* bare TiN(100), inhibitor layer of (dimethylamino)dimethyl(3,3,3-trifluoropropyl)silane (bound by SiMe2(C2H4CF3)(NMe2) → SiC7H15NF3* + ½ H2), 1.78 nm² cell: rev-vdW-DF2//r²SCAN+rVV10 (remark: r2SCAN+rVV10 missed its lab check on layers' densities and losses; this layer may not form) incremental reaction energy per molecule from 0 to 0.6 molecules per nm² -0.78 eV
* native cobalt oxide, modelled as wurtzite CoO(0001) with 5.7 bridging OH/nm², reaction C6H11O* + H2 → C6H12O + H* at a full inhibitor layer of 3-hexyne (bound by hexyne + H* → C6H11*; 2.8 per nm²), 1.40 nm² supercell: r²SCAN+rVV10 zero-point energy difference between the transition state and the separated reactants 0.10 eV
* (2×2) oxygen-covered Ru(0001) surface (¼ ML in threefold hcp sites), reaction Hf(OtBu)4 → C16H35HfO4* + H* (by C-H scission, on the surface's metal atoms; Hf(OtBu)4 = tetrakis(tert-butoxo)hafnium), A = 1.76 nm², P = 10 Pa: transition-state theory on optB88-vdW//r²SCAN+rVV10 (remark: r2SCAN+rVV10 missed its lab check on sticking probabilities; includes a rearrangement of the surface; with estimated vibrations) Arrhenius activation energy at 250 °C, relative to the adsorbed state 0.48 eV, log10 of the rate constant from the adsorbed state in s⁻¹ at 250 °C 8.1
* a-HfO₂ with an OH site density of 6.7 sites/nm², reaction O-H* + HfCp(OMe)3 → O-Hf(C5H5)(OMe)2* + MeOH (HfCp(OMe)3 = (cyclopentadienyl)trimethoxohafnium) at a full inhibitor layer of acetic acid (bound by AcOH + OH* → C2H3O2* + H2O; 6.7 per nm²), less one molecule per cell,, A = 1.19 nm², P = 10 Pa: transition-state theory on ωB97M-V//r²SCAN+rVV10 (remark: not checked against measurements; a spectator ligand has slipped on or left its metal; an unconfirmed saddle; one patch of a glass that a learned potential made; other bonds change too; with estimated vibrations) Arrhenius activation energy at 250 °C, relative to the adsorbed state 0.50 eV, log10 of the rate constant from the adsorbed state in s⁻¹ at 250 °C 2.2, log10 of the reverse rate constant in s⁻¹ at 250 °C 7.9, log10 of the probability of reaction per gas-surface collision at 250 °C -7.0
* bare Mo(110) surface, tricarbonyl(cycloheptatriene)molybdenum adsorbed on a full inhibitor layer of acetic acid (bound by AcOH → C2H3O* + O* + ½ H2; 3.9 per nm²), A = 1.54 nm², P = 10 Pa: transition-state theory on optB88-vdW//r²SCAN+rVV10 (remark: not checked against measurements; with estimated vibrations) log10(equilibrium coverage) of the molecularly adsorbed species at 250 °C, as a fraction of sites and with reactions neglected -5.9
* amorphous Si₃N₄ with surface densities of 4.3 NH₂ and 4.3 NH per nm², reaction [C9H21NO3Si]H* + HfCl4 → [C9H21NO3Si]HfCl3* + HCl at a full inhibitor layer of (3-aminopropyl)triethoxysilane (bound by APTES → SiC9H22NO3* + H*; 1.7 per nm²), A = 1.16 nm², P = 10 Pa: transition-state theory on HSE06-D3(BJ)//r²SCAN+rVV10 (remark: not checked against measurements; from a constrained structure, not a true saddle; its edge-sharing tetrahedra may be unusually reactive; one patch of a glass that a learned potential made; the products lie above the transition state; the reference layer relaxed to a lower form; the slab has a lower form; with estimated vibrations) log10 of the rate constant from the adsorbed state in s⁻¹ at 250 °C -4.3
* bare Pt(111), reaction C5H4N* + H2O → pyridine + OH* at a full inhibitor layer of pyridine (bound by pyridine → C5H4N* + ½ H2; 4.2 per nm²), 1.67 nm² cell: RPBE//r²SCAN+rVV10 (remark: r2SCAN+rVV10 missed its lab check on layers' densities and losses) Ea from the adsorbed state 2.25 eV, ETS relative to the separated reactants 2.29 eV, energy change of reaction from isolated reactants to adsorbed products 1.60 eV, reaction energy including product desorption, relative to the separated reactants 0.40 eV, energy cost of desorbing the volatile by-product -1.20 eV
* OH-terminated hexagonal La₂O₃(0001) at a coverage of 10.0 OH nm⁻², reaction [C4H9S]* + MoCl5 → Cl* + [C4H9S]MoCl4 at a full inhibitor layer of butanethiol (bound by BuSH + OH* → C4H9S* + H2O; 5.8 per nm²), 1.20 nm² supercell: optB88-vdW//r²SCAN+rVV10 (remark: not checked against measurements; a higher saddle may lie on the way; an unconfirmed saddle; the slab has a lower form; the surface has many forms, and lower ones may exist) ETS relative to the separated reactants 2.68 eV, Ea from the adsorbed state 3.33 eV
* H-passivated Si(110) with a single H bonded to every outermost Si atom, reaction Mo(CO)6 → Mo(CO)5* + CO, A = 1.25 nm², P = 10 Pa: transition-state theory on HSE06-D3(BJ)//r²SCAN+rVV10 (remark: r2SCAN+rVV10 missed its lab check on sticking probabilities) Arrhenius activation energy at 250 °C, relative to the adsorbed state 1.41 eV, log10 of the rate constant from the adsorbed state in s⁻¹ at 250 °C -0.4, log10 of the reverse rate constant in s⁻¹ at 250 °C 4.1, log10 of the probability of reaction per gas-surface collision at 250 °C -13.9
* bare W(110) surface, Mo(CO)6 adsorbed on a full inhibitor layer of aniline (bound by aniline → C6H6N* + ½ H2; 2.7 per nm²), less one molecule per cell,, 1.48 nm² supercell: optB88-vdW//r²SCAN+rVV10 (remark: not checked against measurements) ΔE_ads for the molecularly adsorbed state (negative = stable) -0.66 eV
* clean (110) surface of NiAl, tetrakis(tert-butoxo)hafnium adsorbed, 0.92 nm² supercell: r²SCAN+rVV10 (remark: not checked against measurements; crowded by its periodic images) ΔE_ads for the molecularly adsorbed state (negative = stable) -1.99 eV
* bare cubic TaN(100), distorted, reaction Mo(cht)(CO)3 → Mo(cht)(CO)2* + CO* (Mo(cht)(CO)3 = tricarbonyl(cycloheptatriene)molybdenum), 1.54 nm² supercell: rev-vdW-DF2//r²SCAN+rVV10 (remark: r2SCAN+rVV10 missed its lab check on barriers; a structure isn't fully relaxed; its electronic state is in doubt; the adsorbed molecule has a nearly broken bond; the ideal slab's distortion is peculiar to this cell) Ea from the adsorbed state 1.75 eV
* bare Cu(111), reaction AlEt3 → AlEt2* + Et* (AlEt3 = triethylaluminium) at a full inhibitor layer of aniline (bound by aniline → C6H6N* + ½ H2; 5.4 per nm²), 1.48 nm² cell, gas at 10 Pa: transition-state theory on rev-vdW-DF2//r²SCAN+rVV10 (remark: not checked against measurements; a structure isn't fully relaxed; a surface atom is drawn up, over an unknown barrier; an inhibitor lifts off the surface, over an unknown barrier; from a constrained structure, not a true saddle; includes a rearrangement of the surface; the inhibitors move aside, over an unknown barrier; with estimated vibrations) log10 of the rate constant from the adsorbed state in s⁻¹ at 250 °C -26.7
* (0001) facet of wurtzite-type ZnO bearing 5.6 bridging hydroxyl (OH) groups per square nanometer, reaction O-H* + Ru(EtCp)2 → O-Ru(EtCp)* + EtCpH (Ru(EtCp)2 = bis(ethylcyclopentadienyl)ruthenium), 1.08 nm² supercell: r²SCAN+rVV10 (remark: this method missed its lab check on barriers; a higher saddle may lie on the way; the polar slab has an unscreened field) Ea from the adsorbed state 1.91 eV, ETS relative to the separated reactants 0.75 eV
* amorphous MoO3 with 4.1 OH per nm² (a model of molybdenum's native oxide), carrying the product of MoOCl4 → MoOCl3* + Cl*, H2 adsorbed, 1.46 nm² supercell: optB88-vdW//r²SCAN+rVV10 (remark: not checked against measurements; one patch of a glass that a learned potential made; the precursor's own reaction is doubtful) ΔE_ads for the molecularly adsorbed state (negative = stable) -0.03 eV
* methyl-functionalized amorphous SiO₂ (model of SiOCH) with 2.8 Si-CH₃/nm² and 1.4 OH/nm², bis(1-dimethylamino-2-propoxo)nickel adsorbed, A = 1.45 nm², P = 10 Pa: transition-state theory on r²SCAN+rVV10 (remark: not checked against measurements; one patch of a glass that a learned potential made; the slab may have a lower form) log10(equilibrium coverage) of the molecularly adsorbed species at 250 °C, as a fraction of sites and with reactions neglected -2.9
* bare Cu(111) versus methylated amorphous SiO₂ (SiOCH model) with 2.8 Si-CH₃ per nm² and 1.4 OH per nm², initial uptake of bis(2,4-dimethylpentadienyl)ruthenium with no inhibitor, partial pressure of the precursor: 10 Pa: transition-state theory on r²SCAN+rVV10 (no better than guessing on published processes) (remark: this method missed its lab check on sticking probabilities; first steps on ideal surfaces, not a film's selectivity; one patch of a glass that a learned potential made; the limits are for a further step that takes 1 s or no time; the slab may have a lower form; this approach missed its lab check on selectivity; uptake on Cu(111) may be too high; uptake on SiOCH may be too low) lower limit of log_10[R_uptake(Cu(111))/R_uptake(SiOCH)] at 150 °C 7.2, upper estimate of log10 of the uptake rate on Cu(111) relative to SiOCH at 150 °C 10.8
* amorphous Al2O3 with 7.2 OH per nm², bis(acetylacetonato)dioxomolybdenum adsorbed on a full inhibitor layer of aniline (bound by aniline + OH* → C6H6N* + H2O; 4.5 per nm²), less one molecule per cell,, 1.11 nm² cell, gas at 10 Pa: transition-state theory on optB88-vdW//r²SCAN+rVV10 (remark: not checked against measurements; crowded by its periodic images; one patch of a glass that a learned potential made; the slab has a lower form; with estimated vibrations) log10(equilibrium coverage) of the molecularly adsorbed species at 250 °C, as a fraction of sites and with reactions neglected -4.8
* bare Ta(110), full inhibitor layer of aniline (bound by aniline → C6H6N* + ½ H2), 1.23 nm² cell, 2.4 molecules per nm²: r²SCAN+rVV10 work function 3.00 eV